Computed values

crystal & system & functional & remark & ¹⁷O C_Q [MHz] & asymmetry parameter η of the electric field gradient tensor \\
\hline
melt-quenched amorphous InGaZnO4 (quench rate 3 K/ps) & O atom (bonded to 1 In and 2 Ga; 3.19 Å from the defect) at an O vacancy holding one H (charge -1; as H on metal; the missing O was bonded to 1 Ga and 2 Zn; nearest metals Ga at 1.8 Å, Zn at 2.0 Å, Zn at 2.7 Å, Ga at 3.0 Å and Ga at 3.3 Å) & r2SCAN meta-GGA & such values missed their lab check; a learned potential made the glass; metals trap two of the electrons, and in HSE06 such forms are almost never as stable as charge +1; includes a lasting rearrangement of the glass & 5.68 & 0.33 \\